Computed values

| formula | symmetry | functional | result |
|---|---|---|---|
| Y₄Rh₃Ag | P4/mmm | DFT (r2SCAN) | elastic tensor component C11 142 GPa; elastic tensor component C12 91.0 GPa; elastic tensor component C13 70.1 GPa; elastic tensor component C33 151 GPa; elastic tensor component C44 35.0 GPa; elastic tensor component C66 30.8 GPa |
| Li₃LaBi₂ | P3̄m1 | DFT (r2SCAN) | elastic tensor component C11 84.4 GPa; elastic tensor component C12 14.9 GPa; elastic tensor component C13 18.2 GPa; elastic tensor component C33 79.9 GPa; elastic tensor component C44 29.4 GPa; elastic tensor component C14 -15.2 GPa |
| MnZr₂TaO₈ | C2/m | r2SCAN+U | elastic tensor component C46 3.9 GPa |
| La₆CN₂ | C2/m | r2SCAN+rVV10 | elastic tensor component C11 57.2 GPa; elastic tensor component C12 27.4 GPa; elastic tensor component C13 47.5 GPa; elastic tensor component C22 98.5 GPa; elastic tensor component C23 21.7 GPa; elastic tensor component C33 56.6 GPa |
| CuCrTiS₄ | Ima2 | DFT (r2SCAN) | elastic tensor component C11 161 GPa; elastic tensor component C12 76.7 GPa; elastic tensor component C13 59.0 GPa; elastic tensor component C22 142 GPa; elastic tensor component C23 67.8 GPa; elastic tensor component C33 161 GPa |
| Ba4Bi3NiO12 | Im-3m | r2SCAN+U | elastic tensor component C11 229 GPa; elastic tensor component C12 68.6 GPa; elastic tensor component C44 69.8 GPa |
| Ti₆Ir₅Cu | Cmmm | DFT (r2SCAN) | elastic tensor component C11 313 GPa; elastic tensor component C12 160 GPa; elastic tensor component C13 195 GPa; elastic tensor component C22 315 GPa; elastic tensor component C23 198 GPa; elastic tensor component C33 292 GPa |
| C₃₀H₂₄MnN₄O₈ | P1̄ | r2SCAN+rVV10 | elastic tensor component C45 -10.8 GPa; elastic tensor component C46 -4.2 GPa; elastic tensor component C56 -1.7 GPa |
| La₂Mg₃Al | R3̄m | DFT (r2SCAN) | elastic tensor component C11 82.6 GPa; elastic tensor component C12 26.2 GPa; elastic tensor component C13 23.9 GPa; elastic tensor component C33 83.6 GPa; elastic tensor component C44 24.9 GPa; elastic tensor component C14 1.0 GPa |
| Ca2YZn3 | Cmmm | DFT (r2SCAN) | elastic tensor component C44 37.8 GPa; elastic tensor component C55 37.4 GPa; elastic tensor component C66 18.8 GPa |
| C₁₆H₁₅CdClN₂O₂S | P1̄ | r2SCAN+rVV10 | elastic tensor component C44 5.7 GPa; elastic tensor component C55 6.1 GPa; elastic tensor component C66 9.2 GPa; elastic tensor component C14 -0.5 GPa; elastic tensor component C15 2.0 GPa; elastic tensor component C16 -3.9 GPa |
| CaRh₃Cu₂ | P6/mmm | DFT (r2SCAN) | elastic tensor component C11 223 GPa; elastic tensor component C12 113 GPa; elastic tensor component C13 96.4 GPa; elastic tensor component C33 245 GPa; elastic tensor component C44 62.7 GPa |